When TiMn2O6 (C2/m) is calculated with r2SCAN+U, the max. atomic moment is 2.66 μB, the μ0M is 0.00 T and the FM stabilisation energy against the most favourable competing order is -3 meV per magnetic atom.